Computed values

Sc<sub>2</sub>VAsO<sub>8</sub> (I-4) was studied in DSH, where its computed smallest direct gap equals 5.454 eV. Cd3HgS4 (Pmm2) was studied in DFT-LDA, where its computed smallest direct gap equals 0.484 eV. Within DFT (PBEsol), Cd6S5Te (R3) is found to have a computed smallest direct gap of 0.858 eV. Within revTPSS, SnSi<sub>3</sub>S<sub>8</sub> (C2) (constrained to the SnSi<sub>3</sub>Se<sub>8</sub> lattice) is found to have a computed smallest direct gap of 2.579 eV.